MgZnO2 (Pmc2_1, orthorhombic), copper interstitial, ordered alloy by DD-RSH-CAM (remark: a lower state may be missing; a charge may not be stable; this method missed its lab check) → highest stable charge state 3 e
BiSbTe3 (P2/m, monoclinic), lithium substituting for bismuth, ordered alloy by r²SCAN+rVV10 with HSE06 band edges (remark: a further charge may be stable; this method missed its lab check) → highest stable charge state 0.00 e, lower end of the stable charge-state range -2 e
InAl3P4 (P-43m, cubic), iron substituting for aluminum, ordered alloy by DD-RSH-CAM (remark: this method missed its lab check) → highest stable charge state 0.00 e, lower end of the stable charge-state range -1 e
Zn4SeS3 (P-43m, cubic), phosphorus substituting for selenium, ordered alloy by r²SCAN with HSE06 band edges (remark: this method missed its lab check) → highest stable charge state 1 e, lower end of the stable charge-state range -1 e